| Formula | Space group | System | Theory | Remark | Result | measured |
|---|---|---|---|---|---|---|
| IrCu15 | P-6m2 | - | DFT-r2SCAN | - | volume per atom 11.7 Å³/atom | - |
| NaAlSiS<sub>4</sub> | I-4 | - | DFT-r2SCAN | doubtful | effective mass of electrons 1.06 m_e | - |
| KScRu2O6 | P4/mmm | at 3 GPa | vdW-DF-cx | - | volume per atom 11.3 Å³/atom | - |
| TaTiPtAl3 | P-6m2 | - | DFT-r2SCAN | - | volume per atom 15.5 Å³/atom | - |
| CaAuZn<sub>2</sub>Ga | I4mm | on the lattice of SrAuZn2Ga | DFT-HSE06 | - | D(E) averaged from about 0.2 eV below to about 0.2 eV above E<sub>F</sub> 0.406 states/eV per atom | - |
| HfZr2S5Te | P1 | P1 order with 56% unlike pairs | DFT (LDA) | doubtful: it includes the strain energy of another functional's geometry | formation energy from the elements -1.68 eV per atom | - |
| Ti4S2Te3Se3 | Pm | - | rVV10 | - | formation energy from the elements -0.90 eV per atom | - |
| Mg<sub>2</sub>PbH<sub>6</sub> | P-31m | - | DFT-r2SCAN | - | calculated direct band gap 1.935 eV | - |
| FeCo2Ga | Fm-3m | at 4.5 GPa | WC | - | magnetic moment per atom 1.24 μB per atom | FeCo2Ga (Fm-3m) at ambient pressure: saturation moment per atom 1.3 μB (low temperature compared to Tc, SQUID magnetometry) |
| Pb7S5Se2 | R-3m | - | MS2 | doubtful: it includes the strain energy of another functional's geometry | formation energy from the elements -0.54 eV per atom | - |
| Ti<sub>2</sub>SnSe<sub>6</sub> | P-31m | +3.6% shear strain between [11-20] and [1-100] | r2SCAN+D3(BJ) | - | mean nearest-neighbor separation 2.571 Å; shortest bond length from Sn to its first coordination sphere 2.662 Å; longest center-to-vertex distance in the Sn coordination polyhedron 2.724 Å | - |
| Ag<sub>2</sub>CdSiS<sub>2</sub>Se<sub>2</sub> | C2 | - | DFT-PBEsol | - | effective mass of electrons 0.12 m_e | - |
| Al7Sb5As2 | R3m | - | DFT (LDA) | - | calculated direct band gap 0.539 eV | - |
| Hf<sub>4</sub>NbC<sub>4</sub> | I4/m | -3% biaxial strain in the (001) plane | PBEsol+DMFT | - | largest lasting magnetic moment of any d shell in the paramagnetic regime 0.150 μB; largest instantaneous d-electron local moment 1.658 μB; mass enhancement m*/m 1.048 | - |
| MgLa2SiO6 | R-3 | - | DFT-HSE06 | - | calculated direct band gap 5.784 eV; hole effective mass (harmonic mean over directions) 1.720 m_e | - |
| HfCo<sub>4</sub>Zn<sub>2</sub>Ge | P4/mmm | - | vdW-DF2 | - | formation energy from the elements -0.15 eV per atom | - |